Computed values

Formula & Space group & Functional & Result \\
\hline
K$_4$Au$_2$IBr & P2/m & r2SCAN+rVV10 & mean Bader charge (K) 0.81 e; mean Bader charge (Au) -0.80 e; mean Bader charge (I) -0.80 e; mean Bader charge (Br) -0.84 e \\
LuCu5 & F-43m & DFT-r2SCAN & mean Bader charge (Lu) 1.61 e; mean Bader charge (Cu) -0.32 e \\
C$_{17}$H$_{14}$CuN$_5$S & P$\bar{1}$ & r2SCAN+rVV10 & mean Bader charge (Cu) 0.74 e; mean Bader charge (C) 0.28 e; mean Bader charge (N) -1.34 e; mean Bader charge (H) 0.08 e; mean Bader charge (S) 0.08 e \\
Bi$_3$SeBr$_7$ & P3m1 & r2SCAN+rVV10 & mean Bader charge (Bi) 1.41 e; mean Bader charge (Se) -0.65 e; mean Bader charge (Br) -0.51 e \\
RhIr$_3$ & I4/mmm & DFT-r2SCAN & mean Bader charge (Rh) 0.14 e; mean Bader charge (Ir) -0.05 e \\
Ta$_5$Mo$_4$Rh & P4/mmm & DFT-r2SCAN & mean Bader charge (Ta) 0.71 e; mean Bader charge (Mo) -0.57 e; mean Bader charge (Rh) -1.28 e \\
Ba$_2$ThCd$_2$Sb$_4$ & C2/m & r2SCAN+rVV10 & mean Bader charge (Ba) 1.32 e; mean Bader charge (Th) 1.84 e; mean Bader charge (Cd) 0.21 e; mean Bader charge (Sb) -1.22 e \\
MgCuAuGa & F-43m & DFT-r2SCAN & mean Bader charge (Mg) 1.63 e; mean Bader charge (Cu) -0.33 e; mean Bader charge (Au) -1.48 e; mean Bader charge (Ga) 0.18 e \\
Ba$_6$Pt$_2$HI$_3$ & C2/m & r2SCAN+rVV10 & mean Bader charge (Ba) 1.20 e; mean Bader charge (Pt) -1.89 e; mean Bader charge (H) -0.83 e; mean Bader charge (I) -0.86 e \\
Mn2RuSe4 & C2/m & DFT-r2SCAN & mean Bader charge (Mn) 1.15 e; mean Bader charge (Ru) 0.44 e; mean Bader charge (Se) -0.69 e \\
Ca$_2$NbVO$_6$ & P2$_1$/c & r2SCAN+U & mean Bader charge (Ca) 1.60 e; mean Bader charge (Nb) 2.82 e; mean Bader charge (V) 1.98 e; mean Bader charge (O) -1.34 e \\
Ba$_3$PdAs & P2$_1$/c & r2SCAN+rVV10 & mean Bader charge (Ba) 1.11 e; mean Bader charge (Pd) -1.46 e; mean Bader charge (As) -1.87 e \\
IrSbTe & P2$_1$3 & DFT-r2SCAN & mean Bader charge (Ir) -0.62 e; mean Bader charge (Sb) 0.57 e; mean Bader charge (Te) 0.05 e \\
CaMg2Rh3O8 & R3m & DFT-r2SCAN & mean Bader charge (Ca) 1.57 e; mean Bader charge (Mg) 1.75 e; mean Bader charge (Rh) 1.42 e; mean Bader charge (O) -1.17 e \\
MgPd$_3$ & I4/mmm & DFT-r2SCAN & mean Bader charge (Mg) 1.61 e; mean Bader charge (Pd) -0.54 e \\
InGa$_3$N$_4$ & P3m1 & DFT-r2SCAN & mean Bader charge (In) 1.55 e; mean Bader charge (Ga) 1.64 e; mean Bader charge (N) -1.62 e \\
CuCdF5 & P-1 & DFT-r2SCAN & mean Bader charge (Cu) 1.78 e; mean Bader charge (Cd) 1.58 e; mean Bader charge (F) -0.67 e \\
LaInGa & Imma & DFT-r2SCAN & mean Bader charge (La) 1.45 e; mean Bader charge (In) -0.77 e; mean Bader charge (Ga) -0.68 e \\
Y$_2$NiPt & Amm2 & DFT-r2SCAN & mean Bader charge (Y) 1.63 e; mean Bader charge (Ni) -1.27 e; mean Bader charge (Pt) -1.99 e \\
C$_{14}$H$_{10}$CoN$_6$O$_4$ & Cc & r2SCAN+rVV10 & mean Bader charge (Co) 1.41 e; mean Bader charge (C) 0.36 e; mean Bader charge (O) -1.25 e; mean Bader charge (N) -0.54 e; mean Bader charge (H) 0.18 e \\
Yb$_5$Ni$_4$Ge$_{10}$ & P4/mbm & DFT-r2SCAN & mean Bader charge (Yb) 1.41 e; mean Bader charge (Ni) -0.47 e; mean Bader charge (Ge) -0.51 e \\
VS$_4$At & P$\bar{1}$ & r2SCAN+rVV10 & mean Bader charge (V) 1.51 e; mean Bader charge (S) -0.38 e; mean Bader charge (At) 0.00 e \\
CsCuS$_4$ & P2$_1$2$_1$2$_1$ & r2SCAN+rVV10 & mean Bader charge (Cs) 0.82 e; mean Bader charge (Cu) 0.51 e; mean Bader charge (S) -0.33 e \\
AgTe$_2$ & Pa$\bar{3}$ & r2SCAN+rVV10 & mean Bader charge (Ag) 0.18 e; mean Bader charge (Te) -0.09 e \\
Zr$_6$N & P$\bar{3}$1m & DFT-r2SCAN & mean Bader charge (Zr) 0.33 e; mean Bader charge (N) -1.96 e \\
Zr$_6$NbAu & I4/mmm & DFT-r2SCAN & mean Bader charge (Zr) 0.41 e; mean Bader charge (Nb) -0.59 e; mean Bader charge (Au) -1.89 e \\
LaTiIr$_2$Ga & I$\bar{4}$m2 & DFT-r2SCAN & mean Bader charge (La) 1.56 e; mean Bader charge (Ti) 1.42 e; mean Bader charge (Ir) -1.63 e; mean Bader charge (Ga) 0.29 e \\
AuS$_2$Cl$_2$ & P$\bar{1}$ & r2SCAN+rVV10 & mean Bader charge (Au) 0.63 e; mean Bader charge (S) 0.06 e; mean Bader charge (Cl) -0.37 e \\
Mn12Fe17 & I-43m & DFT-r2SCAN & mean Bader charge (Mn) 0.04 e; mean Bader charge (Fe) -0.03 e \\
Tl$_3$Mn$_2$Cl$_7$ & I4/mmm & r2SCAN+U+rVV10 & mean Bader charge (Tl) 0.79 e; mean Bader charge (Mn) 1.46 e; mean Bader charge (Cl) -0.75 e \\
YNiCuIn & F$\bar{4}$3m & DFT-r2SCAN & mean Bader charge (Y) 1.58 e; mean Bader charge (Ni) -0.82 e; mean Bader charge (Cu) -0.60 e; mean Bader charge (In) -0.16 e \\
Sc6Co5Pt & Cmmm & DFT-r2SCAN & mean Bader charge (Sc) 1.47 e; mean Bader charge (Co) -1.34 e; mean Bader charge (Pt) -2.14 e \\